DFT results

DFT-r2SCAN run on B-vanadium pentoxide, Zr_V center, 1 in every 8 substituted finished: lattice constant a = 12.18 Å, cell length b = 4.679 Å, cell length c = 5.427 Å, average distance from the dopant site to its 3 nearest neighbors = 2.016 Å, volume change per atom = 5.295 %
DFT-HSE06 run on lanthanum indate in P2_1/m finished: separation of the closest pair of atoms = 2.053 Å
DFT-PBEsol run on CdZn4S2Se3 in Imm2 finished: lowest optical phonon frequency at Γ (imaginary shown as negative) = 43.58 cm^-1
mTASK run on CrPS3Te in C2/m, sheet, 2 layers (remark: doubtful) finished: directionally averaged hole effective mass (harmonic mean) = 1.324 mₑ
r2SCAN+rVV10 run on TaIr in I4_1/amd, (001) surface plane, 10.4 Å slab finished: surface energy γ = 3.3 J m-2
DFT-r2SCAN run on ordered GaAs0.875Sb0.125 in P3m1 finished: calculated energy gap between occupied and unoccupied states = 0.058 eV
DFT-HSE06 run on Li2MgCoF6 in R3 finished: calculated band gap Eg = 5.2 eV
DFT-PBEsol run on V9Se8 in P1, Cl_Se center (site 2 of 8), 1 in every 16 substituted finished: substitution energy = 0.8 eV
r2SCAN-L run on LaCoNiAs2 in Cmme, P_As center (4-fold site), 1 in every 12 substituted (remark: doubtful: it includes the strain energy of another functional's geometry) finished: substitution energy = -0.5 eV
rVV10 run on Ca2MnI6 in P-31m finished: volume = 38 A^3/atom
v2-sregTM run on Hf4ZrSe8Te2 in P3m1 finished: D(E) averaged from about 0.4 eV below to about 0.4 eV above EF = 0.198 states/eV per atom
DFT-r2SCAN run on TiWO3 in C2/m, (100) surface plane, 20.8 Å slab finished: calculated band gap Eg = 0.0 eV
optB88-vdW run on Hf2NbS3Te3 in P3m1, Ta_Nb center, 1 in every 4 substituted finished: D(E) averaged from about 0.4 eV below to about 0.4 eV above EF = 0.422 states/eV per atom
r2SCAN+SOC run on MgSc2RuC in P4/mmm, V_Sc× center, relative to the pure elements, supercell of 30 atoms (remark: doubtful: it includes the strain energy of another functional's geometry) finished: defect formation energy = 3.0 eV
DFT-HSE06 run on HgZnSTe in I212121, neutral S interstitial, 32-atom cell, from the pure elements finished: defect formation energy = 1.2 eV
DFT-HSE06 run on Mo3S2Se4, V_Se× center (site 1 of 4) in a sheet, calculated in a cell of 27 atoms (remark: doubtful) finished: ionization potential = 5.8 eV
rev-vdW-DF2 run on Ti2TaGe6 in C222, (001) surface, 13.5 Å film finished: D(E) averaged from about 0.2 eV below to about 0.2 eV above EF = 0.674 states/eV per atom
DFT-r2SCAN run on Sr2Mg5In3 in P-4m2, In_Mg× center (site 4 of 4), calculated in a cell of 30 atoms finished: mean outward relaxation of the nearest neighbours around the defect = -0.041 Å, largest displacement of a host atom = 0.138 Å
DFT-r2SCAN run on Ru2B3 in P6_3/mmc, Pb_Ru center, 1 in every 16 substituted finished: D(E) averaged from about 0.4 eV below to about 0.4 eV above EF = 0.263 states/eV per atom
HISS run on Ti4CuBi2 in I4/mcm finished: D(E) averaged from about 0.4 eV below to about 0.4 eV above EF = 0.752 states/eV per atom
DFT-r2SCAN run on Hf2Zr2S5O in Cm finished: density ρ = 6.335 g/cm^3, mean nearest-neighbour (NN) spacing = 2.380 Å, lattice constant a = 6.088 Å, cell length b = 10.52 Å, cell length c = 6.063 Å, cell angle beta (conventional cell) = 105.0 deg
HSE12s run on ZrInTe in I4/mmm, (100) surface, 4.0 Å film finished: calculated band gap Eg = 0.0 eV
r2SCAN+SOC run on Nb3WMo6 in P21/m finished: D(E) averaged from about 0.4 eV below to about 0.4 eV above EF = 0.498 states/eV per atom
DFT-HSE06 run on TaWCo4 in P6_3mc, (10-10) surface plane, 4.0 Å slab finished: net magnetization = 1.2 μB per atom